Calculated properties

compound & symmetry & theory & result \\
\hline
C2 Co6 Li1 Ti1 & P4/mmm & PBEsol & elastic constant C12 117.0 GPa; elastic constant C13 119.9 GPa; elastic constant C33 384.7 GPa; elastic constant C44 76.69 GPa \\
WMo2ReS8 & Pmm2 & rev-vdW-DF2 & volume 17.8 Å³/atom \\